compound & space group & case & functional & average nearest-neighbor distance [angstrom] & vertical distance between the film's topmost and bottommost nuclei [angstrom] & separation of the closest pair of atoms [angstrom] \\
\hline
Cs$_{2}$NaScI$_{6}$(110) surface & Fm$\bar{3}$m & thickness t = 12.6 Å & DFT-PBEsol & 3.087 & 12.28 & 2.762 \\